Crystal & Space group & Case & Method & Remark & Result \\
\hline
zinc sulfide (ZnS) & - & As diffusing interstitially, zinc-blende, q = -1 & DFT-HSE06 & this method missed its lab check & migration barrier (in all three dimensions) 0.52 eV \\
gallium phosphide (GaP) & - & Cu diffusing interstitially, zinc-blende, q = +1 & DFT-r2SCAN & - & migration barrier (in all three dimensions) 0.48 eV \\
SiC & - & Al diffusing interstitially, 4H, q = +1 & RPA+ on r2SCAN's orbitals & this method missed its lab check & migration barrier (within the (0 0 1) plane) 1.28 eV \\
hafnium oxide (HfO$_{2}$) & - & In diffusing interstitially, polar orthorhombic, q = +1 & DFT-r2SCAN & this method missed its lab check & migration barrier (along [0 0 1]) 1.31 eV \\
aluminum nitride (AlN) & - & Hf diffusing interstitially, wurtzite, q = +2 & DFT-HSE06 & this method missed its lab check & migration barrier (within the (0 0 1) plane) 2.37 eV \\
hafnium zirconium oxide (HfZrO$_{4}$) & Pc & Na diffusing interstitially, ordered ferroelectric, q = +1 & DFT-HSE06 & - & migration barrier (along [1 0 0]) 2.02 eV \\
lanthanum oxide (La$_{2}$O$_{3}$) & P-3m1 & Co diffusing interstitially, hexagonal, q = 0, unpaired electrons: 1 & DFT-HSE06 & - & migration barrier (within the (0 0 1) plane) 0.70 eV \\
gallium nitride (GaN) & P6$_{3}$mc & vacancy-assisted diffusion of substitutional O on N sites, wurtzite, q = +2 & DFT-HSE06 & The guest and the vacancy have formal charges of one sign, so they may repel, and be kept together only by the definition & migration barrier (within the (0 0 1) plane) 4.07 eV; top of the highest hop in which the guest moves 3.94 eV \\
titanium oxide (TiO$_{2}$) & - & Mn diffusing interstitially, anatase, q = +3, unpaired electrons: 4 & DFT-HSE06 & this method missed its lab check & migration barrier (in all three dimensions) 1.02 eV \\
HfSiO4 & - & Al migration by the interstitial mechanism, zircon-type, charge +3 & RPA+ on HSE06's orbitals & this method missed its lab check & migration barrier (along [0 0 1]) 0.57 eV \\
SiGe & - & Cu diffusing interstitially, ordered zinc-blende, q = 0, unpaired electrons: 1 & DFT-HSE06 & At the lowest form or the saddle a carrier is only weakly bound, and spreads over much of the supercell; The lowest form's or the saddle's largest moves, in the smaller cell and then in HSE06, add up to over 0.8 Å, so HSE06's value is less sure & migration barrier (in all three dimensions) 0.38 eV \\
BN & - & Cu migration by the interstitial mechanism, hexagonal, charge 0, unpaired electrons: 1 & DFT-r2SCAN & this method missed its lab check & migration barrier (within the (0 0 1) plane) 0.20 eV \\
MgO & Fm-3m & Ag migration by the interstitial mechanism, rock-salt, charge +1 & DFT-HSE06 & - & migration barrier (in all three dimensions) 0.12 eV \\
Si & - & La migration by the interstitial mechanism, diamond-cubic, charge +3 & RPA+ on HSE06's orbitals & At the highest saddle the closed shell isn't the lowest electronic state; If the spin changes on the way, to 2 unpaired electrons, the barrier in r2SCAN could be as low as 0.94 eV; If the spin changes on the way, to 2 unpaired electrons, the barrier in HSE06 could be as low as 1.17 eV; The program warned of gap_may_close & migration barrier (in all three dimensions) 1.17 eV \\
CaF2 & Fm-3m & H migration by the interstitial mechanism, fluorite-type, charge +1 & DFT-HSE06 & - & migration barrier (in all three dimensions) 0.52 eV \\
ZnSe & - & La migration by the interstitial mechanism, zinc-blende, charge +3 & RPA+ on HSE06's orbitals & this method missed its lab check & migration barrier (in all three dimensions) 0.60 eV \\